Computed values

formula, space group, theory, remark, result
Li1 O6 P1 U1, P-1, r2SCAN + SOC, -, r2SCAN gap with the coupling 2.18 eV
MgIn2Ga9, P4/mmm, r²SCAN, -, mean Bader charge (Mg) 1.57 e; mean Bader charge (In) 0.25 e; mean Bader charge (Ga) -0.23 e
C1 N1 Nb4 Sn2, P-3m1, r²SCAN, -, absorption of a small sphere in water (400 to 700 nm) 16 μm²/μm³; absorption of a small sphere in water (700 to 1350 nm) 4.6 μm²/μm³
KAgPuSe3 (potassium silver plutonium selenide), Cmcm, r2SCAN+rVV10, -, distance to the next valence band of its spin 0.16 eV
Ba2Cu3ZnF14 (barium copper zinc fluoride), C2/c, r²SCAN, -, magnetic moment 0.0 μB/atom
Sr2YZrAs4, P2/m, r2SCAN+rVV10, -, permittivity at 633 nm (ε1) 4.3; permittivity at 633 nm (ε2) 9.3
Mg2Rh6C, Fm-3m, r²SCAN, "metallic, and in good metals electrons carry most of the heat", electronic thermal conductivity by Wiedemann Franz at 300 K 46 W/(m K); bulk over shear modulus 2.22; longitudinal sound speed 6.02 km/s; transverse sound speed 3.19 km/s; mean sound speed 3.57 km/s; Debye temperature 446 K; minimum lattice thermal conductivity 1.2 W/(m K)
BaPdPtBi2, P21/m, r2SCAN+rVV10, -, interband ε2 (3 eV) 11; interband ε2 (5 eV) 7.8
YFeO3 (yttrium iron oxide), C2/m, r2SCAN+U shifted to the HSE06 gap, -, onset of direct absorption at 1 per μm 3.37 eV; computed onset above band gap 0.21 eV; onset of direct absorption at 10 per μm 4.35 eV; direct absorption at 589 nm 0.00 per μm; efficiency of an ideal solar cell 0.5 μm thick by direct absorption 1.6 %
Li8TaNb7O24 (lithium tantalum niobium oxide), R3, GW (G0W0@r2SCAN), -, computed band gap 5.4 eV
CaAg2Ga6, Immm, r²SCAN, -, width of hyperbolic range 0.00 eV; mean interband ε2 from 800 to 2500 nm 32
VMoPt2, P4/mmm, r²SCAN, -, Curie temperature 489 K; mean field temperature 603 K; Curie Weiss temperature 603 K; magnon bandwidth 431 meV
Np2Tc3Si4, P21/c, r²SCAN, -, bulk modulus 147 GPa
Sr3Ta6Si4O26, P-62m, r²SCAN, -, shear modulus 77.2 GPa; Young's modulus 182 GPa; Poisson ratio 0.18; density 5.91 g/cm³; hydrostatic bulk modulus 93.9 GPa; universal anisotropy index 0.39
intermetallic SmZnGa, P63/mmc, r²SCAN, -, resistivity times mean free path along worst axis 36.5 ×10⁻¹⁶ Ω m²
YBiS3, P21/m, HSE06, -, computed least direct gap 2.57 eV; computed band gap with spin-orbit coupling 1.83 eV; computed least direct gap with spin-orbit coupling 2.18 eV
Pd6InAs (palladium indium arsenide), P4/mmm, r²SCAN, -, formation energy -0.4 eV/atom
In1 Sb1 Te3, R3m, r2SCAN+rVV10, -, gap slope with pressure -121 meV/GPa; computed gap slope with log volume 3.34 eV; computed least direct gap slope with log volume 2.54 eV; hydrostatic bulk modulus 27.6 GPa
C4H5EuN2O7S, P21/c, r2SCAN+rVV10, -, states at the Fermi level per eV per atom of its element (S 3p) 0.002
TaIr2, Cmmm, r²SCAN, -, mean Bader basin volume (Ta) 11.8 Å³; mean Bader basin volume (Ir) 16.9 Å³
ScGaF6 (scandium gallium fluoride), Fm-3m, r2SCAN + SOC, -, valence split off energy 0.033 eV; valence spin splitting 0.00 meV; valence spin splitting coefficient α 0.00 eV Å; conduction spin splitting 0.00 meV; conduction spin splitting coefficient α 0.00 eV Å
intermetallic NbPtZn, P63/mmc, r²SCAN, -, permittivity at 633 nm (ε1) -8.6; permittivity at 633 nm (ε2) 36
Ti5Ni6Al, Immm, r²SCAN, -, volume 13 Å³/atom
intermetallic BaY2Ni4Ga2, C2/m, r²SCAN, -, elastic constant (C44) 47.3 GPa; elastic constant (C55) 28.3 GPa; elastic constant (C66) 24.5 GPa; elastic constant (C15) -8.1 GPa; elastic constant (C25) 5.1 GPa; elastic constant (C35) 13.4 GPa